Simulation summary

* monoclinic Zr₂Ti₃Ge₄ (100) surface (P2₁/c, No. 14), 13.0 Å thin film: HISS density of electronic states g(E) within roughly 0.2 eV on either side of the Fermi level 0.476 states/eV per atom
* rhombohedral MgScS₂ (10-10) surface (R-3m, No. 166), 10.4 Å thin film: r²SCAN+D3(BJ)-ATM density of electronic states g(E) within roughly 0.2 eV on either side of the Fermi level 0.261 states/eV per atom
* Mg3Zr4 (P63/m), (0001) surface, 7.5 Å film: r²SCAN+rVV10 density of electronic states g(E) within roughly 0.2 eV on either side of the Fermi level 0.990 states/eV per atom
* Ta3Nb4 (I4/mmm), (110) surface, 7.0 Å film: r²SCAN density of electronic states g(E) within roughly 0.2 eV on either side of the Fermi level 1.196 states/eV per atom
* monoclinic CsO₃ (010) surface (P2₁/c, No. 14), 9.0 Å thin film: LDA (remark: doubtful: the cell's symmetry or starting geometry may have kept it from a lower structure) density of electronic states g(E) within roughly 0.2 eV on either side of the Fermi level 0.667 states/eV per atom
* rhombohedral TiCoSi₄ (11-20) surface (R-3m, No. 166), 9.0 Å thin film: LDA density of electronic states g(E) within roughly 0.2 eV on either side of the Fermi level 0.544 states/eV per atom
* trigonal Hf₃Co₂NiSi₃ (P3m1, No. 156): r²SCAN density of electronic states g(E) within roughly 0.2 eV on either side of the Fermi level 0.249 states/eV per atom
* monoclinic Ag₂Te₂Se (010) surface (C2/m, No. 12), 8.2 Å thin film: r²SCAN density of electronic states g(E) within roughly 0.2 eV on either side of the Fermi level 0.369 states/eV per atom
* B19 WIr (110) surface, 5.9 Å thin film: r²SCAN density of electronic states g(E) within roughly 0.2 eV on either side of the Fermi level 0.832 states/eV per atom
* rhombohedral BaMgAuZn (11-20) surface (R3m, No. 160), 4.7 Å thin film: rev-vdW-DF2 density of electronic states g(E) within roughly 0.2 eV on either side of the Fermi level 0.631 states/eV per atom
* monoclinic NbRh (010) surface (P2₁/m, No. 11), 11.4 Å thin film: HSE06 density of electronic states g(E) within roughly 0.2 eV on either side of the Fermi level 0.740 states/eV per atom
* Ti₂Nb₃Ru₅, slab model of the (100) surface, approx. thickness: 13 Å, orientation: {211} (parent cubic basis), substitution: Ni for outermost Ru: HISS density of electronic states g(E) within roughly 0.2 eV on either side of the Fermi level 0.323 states/eV per atom